When the recoil ejection of OH from the surface of rearranged form of amorphous HfO2 with F, then modified (added HF: 0.8 per nm²) (recoil group: whole OH, direction: outward normal, O-Hf bonds to surface: 2, depth of group's O below highest atom: 2.52 Å, cell: 1.19 nm², temperature: 0 K) is calculated with r²SCAN molecular dynamics (remark: not checked against measurements; a learned potential made the glass), the estimated asymptotic outward kinetic energy of OH for an initial recoil energy of 11.13 eV is 0.58 eV and the estimated asymptotic outward kinetic energy of OH for an initial recoil energy of 11.83 eV is 1.52 eV.